Relaxed structures from a DFT study of F on O's site next to Si on Y's site in Y2O3 (Ia-3)

They can include metastable forms, forms that only their symmetry keeps from distorting, and reference structures, such as a clean host or a free molecule. Many lattices were held, and may come from another functional. Learned potentials proposed many of the starting structures, and made any amorphous part.

A supercell with the defect (1 F, 47 O, 1 Si and 31 Y atoms, charge +2), relaxed in r2SCAN:
80
Lattice="0 10.6089 0 0 0 -10.6089 -10.6089 0 0" pbc="T T T"
Y -0.022 0.021 -10.582
Y -5.305 0.051 -10.598
Y -5.279 5.315 -10.602
Y -7.921 8.263 -10.542
O -6.827 1.375 -9.564
O -3.806 3.926 -9.553
O -9.098 6.676 -9.559
O -1.473 9.262 -9.609
O -9.542 3.768 -9.269
O -6.331 9.105 -9.269
O -1.014 1.483 -9.248
O -4.248 6.808 -9.226
O -9.215 9.581 -9.155
O -3.943 1.038 -9.126
O -6.688 4.244 -9.14
O -1.362 6.359 -9.133
Y -5.297 2.655 -8.272
Y -10.6 7.962 -8.298
Y -8.29 5.306 -7.958
Y -2.975 5.308 -7.952
Y -7.618 0.005 -7.947
Y -2.312 10.606 -7.949
Y -10.601 2.658 -7.609
Y -5.29 7.945 -7.611
O -9.237 1.016 -6.83
O -1.366 4.259 -6.785
O -6.691 6.361 -6.766
O -3.952 9.578 -6.782
O -4.25 3.808 -6.678
O -1.034 9.13 -6.683
O -6.347 1.479 -6.629
O -9.539 6.846 -6.649
O -9.103 3.949 -6.38
O -1.51 1.366 -6.344
O -3.807 6.683 -6.342
O -6.837 9.227 -6.337
Y -0.007 0.091 -5.27
Y -8.017 2.332 -5.311
Y -2.662 2.989 -5.292
Y -10.607 5.307 -5.304
Y -5.293 5.279 -5.301
Y -7.897 7.608 -5.282
Y -2.639 8.303 -5.31
Y -5.323 10.568 -5.302
O -1.466 6.709 -4.253
O -3.897 1.365 -4.243
O -9.775 1.76 -4.189
O -6.807 3.885 -4.237
O -1.09 3.858 -3.914
O -6.338 6.764 -3.926
O -4.256 9.11 -3.919
O -3.954 4.238 -3.786
O -9.221 6.431 -3.792
O -1.339 9.568 -3.803
O -6.925 0.897 -3.593
O -8.83 9.565 -3.647
Y -5.323 2.66 -2.971
Y -0.036 7.939 -2.988
Y -2.321 5.303 -2.652
Y -3.005 -0.001 -2.649
Y -7.617 5.292 -2.649
Si -7.962 10.594 -2.635
Y -10.603 2.623 -2.412
Y -5.317 7.942 -2.333
O -6.944 9.665 -1.653
O -8.845 0.939 -1.56
O -1.336 1.032 -1.491
O -9.213 4.153 -1.512
O -3.941 6.379 -1.503
O -4.255 1.501 -1.376
O -6.331 3.836 -1.365
O -1.044 6.801 -1.398
O -1.492 3.926 -1.056
O -6.799 6.713 -1.05
F -9.788 8.819 -1.108
O -3.9 9.244 -1.051
Y -2.643 2.329 -0.007
Y -7.893 2.995 -0.01
Y -0.002 5.274 -0.012
Y -2.66 7.624 -0.007

A supercell with the defect (1 F, 47 O, 1 Si and 31 Y atoms, charge +2), relaxed in HSE06:
80
Lattice="0 10.6089 0 0 0 -10.6089 -10.6089 0 0" pbc="T T T"
Y -0.034 0.012 -10.579
Y -5.302 0.055 -10.594
Y -5.276 5.318 -10.603
Y -7.921 8.264 -10.539
O -6.824 1.38 -9.562
O -3.809 3.927 -9.552
O -9.097 6.676 -9.555
O -1.474 9.26 -9.601
O -9.541 3.773 -9.265
O -6.336 9.11 -9.268
O -1.016 1.479 -9.25
O -4.246 6.806 -9.226
O -9.217 9.579 -9.159
O -3.942 1.042 -9.128
O -6.686 4.247 -9.141
O -1.363 6.361 -9.135
Y -5.295 2.656 -8.273
Y -10.6 7.962 -8.298
Y -8.294 5.307 -7.957
Y -2.977 5.308 -7.952
Y -7.619 0.007 -7.947
Y -2.311 10.607 -7.946
Y -10.601 2.659 -7.608
Y -5.289 7.944 -7.61
O -9.238 1.019 -6.829
O -1.368 4.258 -6.783
O -6.688 6.359 -6.763
O -3.95 9.574 -6.781
O -4.248 3.809 -6.677
O -9.538 6.843 -6.652
O -1.037 9.136 -6.683
O -6.351 1.475 -6.632
O -9.105 3.949 -6.382
O -1.512 1.37 -6.347
O -3.81 6.683 -6.345
O -6.834 9.223 -6.341
Y -0.015 0.104 -5.271
Y -8.022 2.331 -5.311
Y -2.662 2.996 -5.292
Y -10.607 5.307 -5.305
Y -5.29 5.277 -5.299
Y -7.889 7.595 -5.289
Y -2.637 8.305 -5.311
Y -5.321 10.565 -5.306
O -1.461 6.71 -4.253
O -3.905 1.366 -4.242
O -9.788 1.777 -4.201
O -6.803 3.881 -4.235
O -1.093 3.867 -3.913
O -6.338 6.757 -3.926
O -4.254 9.11 -3.922
O -3.951 4.237 -3.787
O -9.219 6.431 -3.797
O -1.341 9.564 -3.804
O -6.924 0.892 -3.592
O -8.83 9.565 -3.648
Y -5.321 2.663 -2.971
Y -0.041 7.933 -2.992
Y -2.316 5.303 -2.651
Y -3.013 10.608 -2.65
Y -7.613 5.292 -2.648
Si -7.963 10.589 -2.636
Y -10.603 2.627 -2.414
Y -5.314 7.939 -2.333
O -6.945 9.66 -1.654
O -8.847 0.932 -1.568
O -1.338 1.036 -1.49
O -9.21 4.151 -1.507
O -3.938 6.38 -1.5
O -4.253 1.499 -1.375
O -6.332 3.842 -1.365
O -1.05 6.796 -1.4
O -1.487 3.928 -1.054
F -9.797 8.802 -1.102
O -3.906 9.245 -1.053
O -6.793 6.715 -1.05
Y -2.641 2.328 -0.009
Y -7.884 3.011 -0.001
Y -0.002 5.274 -0.011
Y -2.661 7.62 -0.007

A supercell with the defect (1 F, 47 O, 1 Si and 31 Y atoms, charge +2), relaxed in PBEsol:
80
Lattice="0 10.6089 0 0 0 -10.6089 -10.6089 0 0" pbc="T T T"
Y -0.031 0.014 -10.577
Y -5.301 0.054 -10.595
Y -5.277 5.318 -10.603
Y -7.921 8.268 -10.54
O -6.815 1.381 -9.558
O -3.813 3.925 -9.55
O -9.104 6.679 -9.557
O -1.469 9.259 -9.603
O -9.539 3.78 -9.262
O -6.335 9.113 -9.268
O -1.018 1.477 -9.246
O -4.245 6.802 -9.225
O -9.216 9.578 -9.154
O -3.939 1.041 -9.132
O -6.689 4.245 -9.144
O -1.366 6.361 -9.14
Y -5.294 2.656 -8.277
Y -10.6 7.961 -8.302
Y -8.299 5.307 -7.958
Y -2.982 5.308 -7.953
Y -7.613 0.007 -7.946
Y -2.306 10.606 -7.946
Y -10.601 2.659 -7.604
Y -5.289 7.945 -7.607
O -9.235 1.02 -6.825
O -1.371 4.257 -6.779
O -6.691 6.361 -6.762
O -3.949 9.576 -6.777
O -4.247 3.814 -6.678
O -9.537 6.834 -6.656
O -1.039 9.137 -6.686
O -6.349 1.474 -6.632
O -9.112 3.946 -6.383
O -1.503 1.37 -6.347
O -3.815 6.685 -6.346
O -6.825 9.222 -6.343
Y -0.012 0.1 -5.271
Y -8.02 2.331 -5.312
Y -2.662 2.997 -5.292
Y -5.291 5.279 -5.299
Y 0.001 5.306 -5.304
Y -7.891 7.595 -5.292
Y -2.638 8.308 -5.31
Y -5.32 10.566 -5.305
O -1.461 6.707 -4.252
O -3.902 1.367 -4.241
O -9.775 1.762 -4.188
O -6.799 3.885 -4.233
O -1.091 3.859 -3.912
O -6.34 6.758 -3.925
O -4.253 9.115 -3.92
O -3.95 4.236 -3.792
O -9.219 6.432 -3.803
O -1.345 9.562 -3.811
O -8.848 9.559 -3.656
O -6.923 0.905 -3.602
Y -5.32 2.663 -2.975
Y -0.039 7.935 -2.995
Y -2.313 5.301 -2.651
Y -3.013 10.607 -2.651
Y -7.612 5.292 -2.648
Si -7.975 10.596 -2.638
Y -10.602 2.623 -2.404
Y -5.314 7.94 -2.33
O -8.864 0.944 -1.554
O -6.944 9.659 -1.648
O -1.341 1.035 -1.484
O -9.21 4.15 -1.503
O -3.937 6.381 -1.497
O -4.251 1.496 -1.376
O -6.333 3.843 -1.367
O -1.048 6.793 -1.401
O -1.484 3.925 -1.057
O -6.789 6.715 -1.05
F -9.792 8.811 -1.106
O -3.903 9.243 -1.055
Y -2.642 2.323 -0.009
Y -7.886 3.011 0.001
Y -0.002 5.274 -0.012
Y -2.66 7.617 -0.008

A supercell with the defect (1 F, 47 O, 1 Si and 31 Y atoms, charge +2), relaxed in RPBE:
80
Lattice="0 10.6089 0 0 0 -10.6089 -10.6089 0 0" pbc="T T T"
Y -0.021 0.028 -10.575
Y -5.302 0.051 -10.598
Y -5.28 5.314 -10.603
Y -7.916 8.262 -10.538
O -6.834 1.37 -9.57
O -3.802 3.929 -9.557
O -9.092 6.671 -9.562
O -1.477 9.269 -9.612
O -9.548 3.757 -9.273
O -6.323 9.099 -9.272
O -1.011 1.493 -9.25
O -4.252 6.814 -9.228
O -3.945 1.033 -9.119
O -6.689 4.246 -9.135
O -1.36 6.356 -9.126
O -9.215 9.585 -9.145
Y -5.298 2.655 -8.272
Y -10.598 7.963 -8.297
Y -8.29 5.307 -7.959
Y -2.976 5.309 -7.953
Y -7.617 0.006 -7.946
Y -2.311 10.607 -7.946
Y -10.6 2.658 -7.607
Y -5.291 7.945 -7.61
O -9.238 1.01 -6.837
O -1.365 4.264 -6.792
O -6.692 6.36 -6.773
O -3.954 9.584 -6.79
O -4.255 3.802 -6.675
O -1.028 9.124 -6.68
O -6.34 1.489 -6.627
O -9.546 6.856 -6.643
O -9.097 3.952 -6.377
O -1.513 1.362 -6.337
O -3.803 6.681 -6.338
O -6.844 9.233 -6.331
Y 0 0.087 -5.268
Y -8.014 2.334 -5.312
Y -2.662 2.989 -5.293
Y -10.607 5.307 -5.304
Y -5.296 5.281 -5.301
Y -7.902 7.615 -5.28
Y -2.638 8.304 -5.312
Y -5.32 10.569 -5.303
O -1.474 6.704 -4.258
O -3.887 1.364 -4.247
O -9.772 1.761 -4.189
O -6.813 3.891 -4.241
O -1.088 3.851 -3.915
O -6.337 6.774 -3.929
O -4.258 9.104 -3.923
O -3.957 4.244 -3.781
O -9.225 6.427 -3.787
O -1.337 9.57 -3.798
O -8.827 9.56 -3.669
O -6.91 0.906 -3.596
Y -5.322 2.662 -2.972
Y -0.043 7.934 -2.992
Y -2.322 5.301 -2.651
Y -7.62 5.292 -2.648
Si -7.962 10.597 -2.638
Y -3.003 10.608 -2.65
Y -10.603 2.622 -2.411
Y -5.316 7.942 -2.333
O -6.932 9.658 -1.654
O -8.84 0.948 -1.545
O -1.332 1.027 -1.496
O -9.217 4.154 -1.519
O -3.943 6.375 -1.508
O -4.257 1.507 -1.374
O -6.329 3.827 -1.363
O -1.045 6.802 -1.397
F -9.792 8.811 -1.108
O -1.497 3.929 -1.05
O -6.803 6.707 -1.045
O -3.889 9.247 -1.048
Y -2.643 2.329 -0.008
Y -7.896 2.99 -0.012
Y -0.002 5.272 -0.012
Y -2.66 7.625 -0.007
